First-principles data

| Crystal | Symmetry | System | Theory | d_min(Mn–O), q = 0 [Å] | Manganese displacement from the lattice site in the 0 charge state [Å] | d_min(Mn–O), q = -1 [Å] | Manganese displacement from the lattice site in the -1 charge state [Å] |
|---|---|---|---|---|---|---|---|
| Aurivillius-phase SrBi2Ta2O9 | Cmc2_1 | point defect Mn(Bi) | HSE06 | 1.87 | 1.26 | 2.08 | 0.31 |